DFT results

Calculations on the wet hydrolysis step breaking the Si–C bond of SiF₃–C₆H₅, a low-k film cluster model with or without prior plasma exposure (3 further explicit waters, in pure water, associative path) with ωB97M-V/SMD//B3LYP-D4 (remark: this method missed its lab check; the change with temperature is unreliable) yield a largest free energy barrier at 80 °C measured from the reactants or any preceding minimum of 130.4 kJ/mol, a log10 of the Eyring rate constant per bond (s⁻¹) in pure water at 80 °C of -6.4, a largest free energy barrier at 160 °C measured from the reactants or any preceding minimum of 143.4 kJ/mol and a log10 of the Eyring rate constant per bond (s⁻¹) in pure water at 160 °C of -4.3.